Calculated properties

Q: What does r2SCAN+rVV10 give for the reaction As4(g) → As4* (adsorption of a growth species) on clean GaP(110) (1.25 nm² cell)?
A: The shortest bond from the adsorbed As to the surface's Ga is 3.05 Å.

Task: estimate the RPBE on rescaled rev-vdW-DF2 geometries result for Ir in place of one Si atom 0.6 Å below the Ni-terminated δ-Ni2Si(100) surface (axes b < a < c) (remark: the same calculation in rev-vdW-DF2 missed its lab check on pure metals; the clean slab may be magnetic).
Answer: substitution energy of Ir for Si relative to bulk Ir and bulk Si 2.22 eV

Task: estimate the DFT (r2SCAN) result for a gallium–carbon defect pair (Ga(Si)–C(O)) in alpha-quartz silica (space group P3_221) (in its lowest form at each charge) (remark: not checked against measurements).
Answer: charge-state transition level (-/0) referenced to the VBM 3.16 eV, pressure coefficient of the (0/-1) charge transition level with respect to the valence band edge 120 meV/GPa and linear pressure coefficient of E_CBM − ε(0/-1) -26 meV/GPa

Task: estimate the DD-r2SCAN result for a native oxygen interstitial (O(i)) in ferroelectric orthorhombic hafnium oxide (net spin 1 μB at charge -1 and 0 μB at charge -2) (remark: one charge is never the lowest (negative U); from an extrapolated curve; such barriers missed their lab check, and real ones can be far lower).
Answer: classical hole capture barrier at charge -2 from the configuration coordinate diagram 0.13 eV

Q: What does DFT (r2SCAN) give for an O atom (bonded to 2 In and 1 Zn; to 3 In and 1 Zn without the defect; 3.68 Å from the defect) at interstitial H (charge +1; as a hydroxyl; nearest metals Zn at 2.5 Å, Zn at 2.5 Å, In at 2.7 Å, In at 2.7 Å and In at 2.8 Å) in amorphous In-Zn-O with In:Zn = 5:1 (remark: not checked against measurements; a learned potential made the glass; without the cell's charged background, about 0.2 eV higher per unit of positive charge; with the core hole its sign may differ)?
A: The initial-state chemical shift of the O 1s binding energy from its mean in the defect-free film is -0.05 eV and the O 1s binding energy shift in the initial-state approximation, relative to the same atom without the defect is -0.03 eV.

Q: What does rev-vdW-DF2 give for Rh(cyclo[C(CH2)CHCHCHCH])(chd) adsorbed on Rh(100) (chd: 1,3-cyclohexadiene) (remark: this method missed its lab check; an adsorbate's ring lies on the surface, and has nearly left its metal; some starts fell apart, so it may be short-lived)?
A: The E_f [reference phases: Rh(s), CH4(g), H2(g)] is 8.72 eV.

Q: What does r2SCAN ΔSCF give for an O atom (neighbours Ga at 1.88 Å (which has 4 O), In at 2.10 Å (5 O), In at 2.14 Å (5 O); 3.61 Å from the defect) at an O vacancy holding one H (charge -1; as H on metal; the missing O was bonded to 2 In, 1 Ga and 1 Zn; nearest metals In at 1.7 Å, Ga at 2.0 Å, In at 2.4 Å, Zn at 2.7 Å and Zn at 3.4 Å) in InGaZnO4 in a low-density amorphous state at 4.75 g/cm³ (remark: not checked against measurements; a learned potential made the glass; it may ionize in a larger cell; metals trap two of the electrons, and in HSE06 such forms are almost never as stable as charge +1; without the cell's charged background, about 0.2 eV higher per unit of positive charge)?
A: The XPS chemical shift ΔEb of the O 1s level relative to its mean in the defect-free film is -0.35 eV.

Task: estimate the ωB97M-V//ωB97X-D3(BJ) result for the gas-phase dissociation Mg(SiMe3)Cl → MgCl + SiMe3 (remark: not checked against measurements).
Answer: ΔE_diss(0 K) 2.53 eV

Q: What does binary-encounter-Bethe (BEB) theory on Hartree-Fock orbitals with an ωB97M-V threshold give for gaseous SiMe2Br2 (name: dibromodimethylsilane) (remark: this method missed its lab check)?
A: The maximum total electron ionization cross section σ_max is 16.2 Å².

Task: estimate the DFT (r2SCAN) result for ZrAl3 (zirconium trialuminide) (space group I4/mmm) (D023 structure, in shear on (001) along [110], other stresses relaxed).
Answer: strain normal to the shear plane at 1.4% shear strain 0.0 %, strain normal to the shear plane at 3.5% shear strain 0.1 %, strain normal to the shear plane at 7% shear strain 0.3 %, strain normal to the shear plane at 10.5% shear strain 0.7 %, strain normal to the shear plane at 14% shear strain 1.2 % and strain normal to the shear plane at 17.5% shear strain 1.8 %

Q: What does DFT (r2SCAN) give for interstitial Ta in ZrC (space group Fm-3m)?
A: The net Bader charge of tantalum is 1.34 e, the atomic magnetic moment of tantalum is 0 Bohr magnetons, the relaxation volume is 28.2 Å3, the minimum Ta-C distance is 2.03 Å and the minimum Ta-Zr distance is 2.51 Å.

Task: estimate the r2SCAN molecular dynamics result for a recoiling Al atom in AlAs (space group F-43m) (bonded to 4 As, 144-atom cell at 0 K, kicked about 3° off [100], 53° from pointing at a bonded neighbour, on a line that passes 1.8 Å from the As atom 4.3 Å ahead) (remark: not checked against measurements).
Answer: displacement threshold energy Ed for creating a stable defect of any kind 23.7 eV and displacement threshold energy Ed for creating a Frenkel pair of any atom 23.7 eV

Task: estimate the r2SCAN+rVV10 result for an isolated Mg adatom at the B-type step (triangular microfacet) on Cu(111).
Answer: total-energy difference, adatom at the base of the step minus adatom on the terrace -0.595 eV

Q: What does hybrid DFT (HSE06) give for an O vacancy with added Cl near the interface of amorphous HfO2 on amorphous SiO2 (0.3 Å into the amorphous HfO2 from interface 1) (remark: one site in one model; a lower structure may be missing; not checked against measurements)?
A: The defect passivation energy, Cl2 molecule reference, mid-gap Fermi level of amorphous HfO2 (negative = energy released) is -1.69 eV and the reaction energy of passivation by HCl with release of 1/2 H2, Fermi level at midgap of amorphous HfO2 (negative = exothermic) is -0.71 eV.

Q: What does HSE06 ΔSCF give for an N atom (bonded to 3 Si at 1.73 to 1.88 Å; 3.5 Å from the defect's centre; 3.7 Å into the amorphous Si3N4 from the interface at the metal face (0001) of Al0.25Ga0.75N) at an N vacancy (charge -1; 5.3 Å into the amorphous Si3N4 from the interface at the N face (000-1) of Al0.25Ga0.75N) in a stack of Si3N4/Al0.25Ga0.75N (polar faces) (remark: atoms' shifts narrowly missed their lab check; one small model of the interface)?
A: The N 1s chemical shift relative to the same atom in the absence of the defect is -0.37 eV.

Q: What does DFT (r2SCAN) give for Sn segregant at the O-terminated Ir(111)/SiO2(0001) coincidence interface (SiO2 as α-quartz) (one solute atom per 0.83 nm², matched at 13:4 surface cells, rotated by 13.9°, SiO2 strained by -0.4% and -0.4%) (remark: not checked against measurements; an idealized interface, with no sites tried inside the SiO2; the partner has distorted)?
A: The segregation energy at the preferred site with respect to the substitutional position in bulk Ir (negative = exothermic) is -2.14 eV.